Bi at the Pt position (next to 6 Se) in Pt₃S₂Se₄ (No. 164) (1-in-12 replacement) was studied in PBE+D3(BJ), where its substitutional energy equals 1.24 eV. the Mo(001) surface (11.0 Å thick layer) was studied in DFT (PBEsol), where its work function φ equals 4.01 eV. Experimentally, it has a work function of 4.53 eV (bcc, single crystal, (001) face).